Simulation summary

Q: What does r²SCAN give for Au9InSn2 [P-1, triclinic]?
A: The plasma frequency is 5.17 eV, the rms Fermi velocity is 8.31 ×10⁵ m/s, the resistivity times mean free path is 16.3 ×10⁻¹⁶ Ω m², the lowest plasma frequency is 4.77 eV, the highest plasma frequency is 5.72 eV and the resistivity times mean free path along best axis is 13.6 ×10⁻¹⁶ Ω m².

Task: estimate the r²SCAN result for Zr8S3 [C2/m].
Answer: volume 19.5 Å³ per atom

Task: estimate the r²SCAN result for SrCoZn3 [Pm-3m, cubic].
Answer: formation energy -0.08 eV per atom

Task: estimate the r²SCAN result for NiV2Se4 [C2/m, monoclinic].
Answer: shear modulus 44.5 GPa, Young's modulus 111 GPa, Poisson ratio 0.25, density 6.02 g/cm³, hydrostatic bulk modulus 73.8 GPa and universal anisotropy index 0.28

Q: What does r2SCAN+U give for LaCoAsO6 [C2, monoclinic]?
A: The mean electron effective mass is 11.00 electron masses.

Q: What does r2SCAN+U give for SrRhPuO6 [P-31c]?
A: The nearest neighbours (Rh–O) is 2.02 Å, the nearest neighbours (Pu–O) is 2.03 Å and the nearest neighbours (Sr–O) is 2.50 Å.

Task: estimate the r²SCAN result for BaCa2Al2Ge2 [Immm].
Answer: plasma frequency 2.49 eV, rms Fermi velocity 4.83 ×10⁵ m/s, resistivity times mean free path 39.1 ×10⁻¹⁶ Ω m², lowest plasma frequency 0.88 eV, highest plasma frequency 3.38 eV and resistivity times mean free path along best axis 21.8 ×10⁻¹⁶ Ω m²

Task: estimate the r²SCAN result for CaLa2Ag6 [P6/mmm, hexagonal].
Answer: unscreened plasma energy of free electrons 4.26 eV, least unscreened plasma energy over polarisations 3.76 eV, lowest plasmon 9.86 eV, plasmonic quality −ε1/ε2 at 633 nm 0.98, sunlight absorbed by an opaque piece 33 % and daylight through a 10 nm film 42 %

Q: What does r2SCAN+U give for Er2Cu(SO4)2(TeO3)2 [P-1, triclinic]?
A: The mean field temperature without 4f moments is 6.6 K, the Curie Weiss temperature without 4f moments is -6.5 K, the magnon bandwidth is 3.4 meV, the fastest magnon speed is 2.6 km/s and the slowest magnon speed is 0.09 km/s.

Q: What does r²SCAN give for CoZn2 [Cmcm, orthorhombic] (remark: metallic, and in good metals electrons carry most of the heat)?
A: The bulk over shear modulus is 2.53, the longitudinal sound speed is 4.92 km/s, the transverse sound speed is 2.50 km/s, the mean sound speed is 2.81 km/s, the Debye temperature is 361 K and the minimum lattice thermal conductivity is 1.0 W/(m K).

Task: estimate the HSE result for Ba3CrNb2O9 [P-3m1, trigonal].
Answer: calculated band gap 0.00 eV

Q: What does r2SCAN+rVV10 give for K3SbCl7 [Cm]?
A: The calculated least direct gap is 0.44 eV and the calculated band gap with spin-orbit coupling is 0.35 eV.

Q: What does r²SCAN give for CuTi4S8 [F-43m, cubic]?
A: The field gradient Vzz (Cu) is 0.00 ×10²¹ V/m², the field gradient Vzz (Ti) is 1.60 ×10²¹ V/m², the field gradient's asymmetry (Ti) is 0.00, the quadrupole coupling size (Ti) is 9.58 MHz and the highest NQR line (Ti) is 2.05 MHz.

Task: estimate the r2SCAN+rVV10 result for tin-119 Mössbauer spectra of La6SnSb5 [C2/m, monoclinic].
Answer: isomer shift against CaSnO3 or SnO2 (Sn) 2.10 mm/s and quadrupole splitting (Sn) -0.17 mm/s

Q: What does r2SCAN+rVV10 give for Sc3HfSb4 [Cmmm, orthorhombic]?
A: The states at the Fermi level is 0.28 per eV per atom.

Q: What does r2SCAN+U give for Ra2YCo3O7 [P2/m, monoclinic]?
A: The magnetisation is 0.16 T and the spin polarisation at Fermi level is 36 %.